{"compound": "the gas-phase dissociative electron attachment e⁻ + SiH3Br → SiH3⁻ + Br", "method": "CCSD(T)//ωB97X-D3(BJ)", "remark": "not checked against measurements", "thermochemical threshold Eth(0 K) [eV]": 2.50}
{"compound": "gas-phase EI fragmentation pathway Ru(CO)5 + e⁻ → [Ru(CO)4]⁺ + CO + 2e⁻", "method": "ωB97M-V//ωB97X-D3(BJ)", "remark": "not checked against measurements; far from the other functionals", "thermochemical threshold Eth(0 K) [eV]": 8.42}
{"compound": "reaction ZrCl2(NH2)2(g) + e⁻ → ZrCl2(NH2)⁻(g) + NH2(g)", "method": "PBE0-D3(BJ)//ωB97X-D3(BJ)", "remark": "not checked against measurements", "thermochemical threshold Eth(0 K) [eV]": 3.38}
{"compound": "polar dissociation of an isolated HfCl3(OH) molecule to HfCl3⁺ and OH⁻ by electron impact", "method": "CCSD(T)//ωB97X-D3(BJ)", "remark": "not checked against measurements", "thermochemical threshold Eth(0 K) [eV]": 11.82}
{"compound": "gas-phase dissociative electron attachment e⁻ + Si(vinyl)F3 → Si(vinyl)F2⁻ + F", "method": "PBE0-D3(BJ)//ωB97X-D3(BJ)", "remark": "not checked against measurements", "thermochemical threshold Eth(0 K) [eV]": 5.10}
{"compound": "the gas-phase dissociative ionization e⁻ + VCl3(SMe) → VCl2(SMe)⁺ (rearranged) + Cl + 2 e⁻", "method": "ωB97M-V//ωB97X-D3(BJ)", "remark": "not checked against measurements", "thermochemical threshold Eth(0 K) [eV]": 11.82}
{"compound": "the gas-phase dissociative electron attachment e⁻ + TeS → Te⁻ + S", "method": "ωB97M-V//ωB97X-D3(BJ)", "remark": "not checked against measurements", "thermochemical threshold Eth(0 K) [eV]": 1.26}
{"compound": "gas-phase dissociative ionization e⁻ + LaMe2(OH) → LaMe2 + OH⁺ + 2 e⁻", "method": "PBE0-D3(BJ)//ωB97X-D3(BJ)", "remark": "not checked against measurements", "thermochemical threshold Eth(0 K) [eV]": 18.07}
{"compound": "GeH2F + Cl⁺ + 2e⁻ channel in the electron ionization of gas-phase GeH2FCl", "method": "CCSD(T)//ωB97X-D3(BJ)", "remark": "not checked against measurements", "thermochemical threshold Eth(0 K) [eV]": 17.11}
{"compound": "gas-phase dissociative electron attachment e⁻ + Sn(NHMe)(NEtMe) → Sn(NHMe) + NEtMe⁻", "method": "B2GP-PLYP-D3(BJ)//ωB97X-D3(BJ)", "remark": "not checked against measurements", "thermochemical threshold Eth(0 K) [eV]": 2.11}
{"compound": "gas-phase dissociative electron attachment e⁻ + Si(nBu)Cl3 → Si(nBu)Cl2 + Cl⁻", "method": "ωB97M-V//ωB97X-D3(BJ)", "remark": "not checked against measurements", "thermochemical threshold Eth(0 K) [eV]": 1.30}
{"compound": "the gas-phase dissociative electron attachment e⁻ + FeCpCl → FeCp⁻ + Cl", "method": "B2GP-PLYP-D3(BJ)//ωB97X-D3(BJ)", "remark": "not checked against measurements", "thermochemical threshold Eth(0 K) [eV]": 4.07}